Compound  Symmetry  System  Method  Remark  Result
CoSi2  Fm-3m, no. 225  randomly distributed substitutional Sn on Si sites, 5.8 per 100 lattice sites, or 9% of the Si sites  r²SCAN on PBEsol geometries  -  rough share of the projected density of states at the Fermi level (on Co) 76 %; rough share of the projected density of states at the Fermi level (on Si) 19 %; rough share of the projected density of states at the Fermi level (on Sn) 5 %
Ta  Im-3m, no. 229  randomly distributed F interstitials, 6.0 per 100 lattice sites  r²SCAN on PBEsol geometries  -  rough share of the projected density of states at the Fermi level (on Ta) 100 %; rough share of the projected density of states at the Fermi level (on F) 0.0 %
amorphous phase of Ru50Mo50  -  melt-quenched  r²SCAN on PBEsol geometries  a learned potential made the glass  rough share of the projected density of states at the Fermi level (on Ru) 53 %; rough share of the projected density of states at the Fermi level (on Mo) 47 %
Mo3Si  Pm-3n, no. 223  randomly distributed substitutional F on Mo sites, 6.2 per 100 lattice sites, or 8% of the Mo sites  r²SCAN on PBEsol geometries  many defects may have changed form on relaxing  rough share of the projected density of states at the Fermi level (on Si) 2 %; rough share of the projected density of states at the Fermi level (on Mo) 96 %; rough share of the projected density of states at the Fermi level (on F) 1 %
amorphous phase of Ru50Zr50  -  melt-quenched  r²SCAN on PBEsol geometries  a learned potential made the glass  rough share of the projected density of states at the Fermi level (on Ru) 68 %; rough share of the projected density of states at the Fermi level (on Zr) 32 %
Ru  P63/mmc, no. 194  randomly distributed substitutional Ta on Ru sites, 3.1 per 100 lattice sites  r²SCAN on PBEsol geometries  -  rough share of the projected density of states at the Fermi level (on Ru) 98 %; rough share of the projected density of states at the Fermi level (on Ta) 2 %
amorphous Ru48Al12O40  -  melt-quenched  r²SCAN on PBEsol geometries  its elements have begun to separate, so it may depend on the cell's size; a learned potential made the glass  rough share of the projected density of states at the Fermi level (on Ru) 93 %; rough share of the projected density of states at the Fermi level (on Al) 0.0 %; rough share of the projected density of states at the Fermi level (on O) 8 %
Rh  Fm-3m, no. 225  randomly distributed substitutional V on Rh sites, 2.9 per 100 lattice sites  r²SCAN on PBEsol geometries  -  rough share of the projected density of states at the Fermi level (on Rh) 98 %; rough share of the projected density of states at the Fermi level (on V) 2 %
Al3Sc  Pm-3m  randomly placed Nb atoms on Sc sites, 5.8 per 100 lattice sites, or 23% of the Sc sites  r²SCAN on PBEsol geometries  -  rough share of the projected density of states at the Fermi level (on Sc) 44 %; rough share of the projected density of states at the Fermi level (on Al) 27 %; rough share of the projected density of states at the Fermi level (on Nb) 29 %
IrAl  Pm-3m  randomly placed Cl atoms on Ir sites, 11.8 per 100 lattice sites, or 24% of the Ir sites  r²SCAN on PBEsol geometries  the lattice partly rebuilt itself on relaxing; a cell changed shape, which a film might not allow; not fully relaxed  rough share of the projected density of states at the Fermi level (on Ir) 86 %; rough share of the projected density of states at the Fermi level (on Al) 9 %; rough share of the projected density of states at the Fermi level (on Cl) 5 %
Cu  Fm-3m, no. 225  randomly distributed substitutional Ga on Cu sites, 12.0 per 100 lattice sites  r²SCAN on PBEsol geometries  -  rough share of the projected density of states at the Fermi level (on Cu) 88 %; rough share of the projected density of states at the Fermi level (on Ga) 12 %
TiSi2  Fddd, no. 70  randomly distributed substitutional Zr on Ti sites, 11.9 per 100 lattice sites, or 36% of the Ti sites  r²SCAN on PBEsol geometries  -  rough share of the projected density of states at the Fermi level (on Ti) 59 %; rough share of the projected density of states at the Fermi level (on Si) 21 %; rough share of the projected density of states at the Fermi level (on Zr) 20 %
Ir  Fm-3m  randomly placed In atoms on Ir sites, 12.0 per 100 lattice sites  r²SCAN on PBEsol geometries  -  rough share of the projected density of states at the Fermi level (on Ir) 97 %; rough share of the projected density of states at the Fermi level (on In) 3 %